Computed values

crystal & symmetry & theory & result \\
\hline
ordered Mg$_{0.5}$Zn$_{0.5}$In$_7$ & P4/mmm & r²SCAN & imaginary dielectric function ε$_2$ (interband only) at 3 eV 3.8; imaginary dielectric function ε$_2$ (interband only) at 5 eV 0.82 \\
La$_2$CuAg & Pmc2$_1$ & r²SCAN & imaginary dielectric function ε$_2$ (interband only) at 0.5 eV 75; imaginary dielectric function ε$_2$ (interband only) at 0.75 eV 60; imaginary dielectric function ε$_2$ (interband only) at 1 eV 46; imaginary dielectric function ε$_2$ (interband only) at 1.25 eV 40; imaginary dielectric function ε$_2$ (interband only) at 1.5 eV 27; imaginary dielectric function ε$_2$ (interband only) at 2 eV 12 \\
TaAl & P21/m & r²SCAN & imaginary dielectric function ε$_2$ (interband only) at 3 eV 20; imaginary dielectric function ε$_2$ (interband only) at 5 eV 11 \\
LaAl$_6$ & P4/nbm & r²SCAN & imaginary dielectric function ε$_2$ (interband only) at 0.5 eV 56; imaginary dielectric function ε$_2$ (interband only) at 0.75 eV 65; imaginary dielectric function ε$_2$ (interband only) at 1 eV 59; imaginary dielectric function ε$_2$ (interband only) at 1.25 eV 49; imaginary dielectric function ε$_2$ (interband only) at 1.5 eV 41; imaginary dielectric function ε$_2$ (interband only) at 2 eV 33 \\
Hf3ZrZn4 & P4/mmm & r²SCAN & imaginary dielectric function ε$_2$ (interband only) at 3 eV 14; imaginary dielectric function ε$_2$ (interband only) at 5 eV 7.3 \\
TaIr$_5$Al$_4$ & P4/mmm & r²SCAN & imaginary dielectric function ε$_2$ (interband only) at 0.5 eV 33; imaginary dielectric function ε$_2$ (interband only) at 0.75 eV 16; imaginary dielectric function ε$_2$ (interband only) at 1 eV 11; imaginary dielectric function ε$_2$ (interband only) at 1.25 eV 12; imaginary dielectric function ε$_2$ (interband only) at 1.5 eV 17; imaginary dielectric function ε$_2$ (interband only) at 2 eV 18 \\
Rh3IrGa4 & P4/mmm & r²SCAN & imaginary dielectric function ε$_2$ (interband only) at 3 eV 12; imaginary dielectric function ε$_2$ (interband only) at 5 eV 5.0 \\
Sr$_2$AgTe$_3$ & Cmcm & r2SCAN+rVV10 & imaginary dielectric function ε$_2$ (interband only) at 0.5 eV 13; imaginary dielectric function ε$_2$ (interband only) at 0.75 eV 13; imaginary dielectric function ε$_2$ (interband only) at 1 eV 12; imaginary dielectric function ε$_2$ (interband only) at 1.25 eV 6.3; imaginary dielectric function ε$_2$ (interband only) at 1.5 eV 2.3; imaginary dielectric function ε$_2$ (interband only) at 2 eV 0.77 \\
Pa$_2$Os$_2$In & P4/mbm & r²SCAN & imaginary dielectric function ε$_2$ (interband only) at 3 eV 22; imaginary dielectric function ε$_2$ (interband only) at 5 eV 13 \\
Sr$_4$Pd$_3$Cu & Pmm2 & r²SCAN & imaginary dielectric function ε$_2$ (interband only) at 0.5 eV 15; imaginary dielectric function ε$_2$ (interband only) at 0.75 eV 22; imaginary dielectric function ε$_2$ (interband only) at 1 eV 24; imaginary dielectric function ε$_2$ (interband only) at 1.25 eV 19; imaginary dielectric function ε$_2$ (interband only) at 1.5 eV 15; imaginary dielectric function ε$_2$ (interband only) at 2 eV 12 \\
Sc3HfAu4 & R-3m & r²SCAN & imaginary dielectric function ε$_2$ (interband only) at 0.5 eV 60; imaginary dielectric function ε$_2$ (interband only) at 0.75 eV 33; imaginary dielectric function ε$_2$ (interband only) at 1 eV 14; imaginary dielectric function ε$_2$ (interband only) at 1.25 eV 8.5; imaginary dielectric function ε$_2$ (interband only) at 1.5 eV 7.8; imaginary dielectric function ε$_2$ (interband only) at 2 eV 6.7 \\
TiPdPtCu & F$\bar{4}$3m & r²SCAN & imaginary dielectric function ε$_2$ (interband only) at 0.5 eV 78; imaginary dielectric function ε$_2$ (interband only) at 0.75 eV 61; imaginary dielectric function ε$_2$ (interband only) at 1 eV 16; imaginary dielectric function ε$_2$ (interband only) at 1.25 eV 14; imaginary dielectric function ε$_2$ (interband only) at 1.5 eV 20; imaginary dielectric function ε$_2$ (interband only) at 2 eV 21 \\
SrMgZn2 & Pnma & r²SCAN & imaginary dielectric function ε$_2$ (interband only) at 0.5 eV 111; imaginary dielectric function ε$_2$ (interband only) at 0.75 eV 57; imaginary dielectric function ε$_2$ (interband only) at 1 eV 36; imaginary dielectric function ε$_2$ (interband only) at 1.25 eV 23; imaginary dielectric function ε$_2$ (interband only) at 1.5 eV 17; imaginary dielectric function ε$_2$ (interband only) at 2 eV 9.1 \\
Ag4AuF & P4/mmm & r²SCAN & imaginary dielectric function ε$_2$ (interband only) at 3 eV 5.5; imaginary dielectric function ε$_2$ (interband only) at 5 eV 3.7 \\
Ti$_4$Ga$_5$Sn & P4/m & r²SCAN & imaginary dielectric function ε$_2$ (interband only) at 0.5 eV 83; imaginary dielectric function ε$_2$ (interband only) at 0.75 eV 38; imaginary dielectric function ε$_2$ (interband only) at 1 eV 27; imaginary dielectric function ε$_2$ (interband only) at 1.25 eV 29; imaginary dielectric function ε$_2$ (interband only) at 1.5 eV 25; imaginary dielectric function ε$_2$ (interband only) at 2 eV 18 \\
Sc$_5$NiPd$_4$ & P4/mmm & r²SCAN & imaginary dielectric function ε$_2$ (interband only) at 3 eV 5.9; imaginary dielectric function ε$_2$ (interband only) at 5 eV 14 \\
Ni$_6$Al$_3$Si & P2$_1$/m & r²SCAN & imaginary dielectric function ε$_2$ (interband only) at 0.5 eV 67; imaginary dielectric function ε$_2$ (interband only) at 0.75 eV 33; imaginary dielectric function ε$_2$ (interband only) at 1 eV 22; imaginary dielectric function ε$_2$ (interband only) at 1.25 eV 15; imaginary dielectric function ε$_2$ (interband only) at 1.5 eV 13; imaginary dielectric function ε$_2$ (interband only) at 2 eV 12 \\
Ti$_3$Al$_2$ & R$\bar{3}$m & r²SCAN & imaginary dielectric function ε$_2$ (interband only) at 3 eV 15; imaginary dielectric function ε$_2$ (interband only) at 5 eV 6.9 \\
Pd8Ga2Se & C2/m & r²SCAN & imaginary dielectric function ε$_2$ (interband only) at 0.5 eV 70; imaginary dielectric function ε$_2$ (interband only) at 0.75 eV 43; imaginary dielectric function ε$_2$ (interband only) at 1 eV 30; imaginary dielectric function ε$_2$ (interband only) at 1.25 eV 24; imaginary dielectric function ε$_2$ (interband only) at 1.5 eV 23; imaginary dielectric function ε$_2$ (interband only) at 2 eV 18 \\
ZrRu$_4$Sn$_3$ & I4/mmm & r²SCAN & imaginary dielectric function ε$_2$ (interband only) at 0.5 eV 32; imaginary dielectric function ε$_2$ (interband only) at 0.75 eV 23; imaginary dielectric function ε$_2$ (interband only) at 1 eV 16; imaginary dielectric function ε$_2$ (interband only) at 1.25 eV 14; imaginary dielectric function ε$_2$ (interband only) at 1.5 eV 17; imaginary dielectric function ε$_2$ (interband only) at 2 eV 17 \\
Ba$_2$Ag$_3$InGa$_4$ & P$\bar{4}$m2 & r²SCAN & imaginary dielectric function ε$_2$ (interband only) at 3 eV 9.4; imaginary dielectric function ε$_2$ (interband only) at 5 eV 5.1 \\
Y$_8$CTe$_3$Se$_3$ & R$\bar{3}$m & r2SCAN+rVV10 & imaginary dielectric function ε$_2$ (interband only) at 3 eV 3.7; imaginary dielectric function ε$_2$ (interband only) at 5 eV 6.6 \\
PdF$_4$ & Cmce & r2SCAN+rVV10 & imaginary dielectric function ε$_2$ (interband only) at 3 eV 2.4; imaginary dielectric function ε$_2$ (interband only) at 5 eV 11 \\
Hf2AsS2 & R-3m & r2SCAN+rVV10 & imaginary dielectric function ε$_2$ (interband only) at 3 eV 6.3; imaginary dielectric function ε$_2$ (interband only) at 5 eV 9.6 \\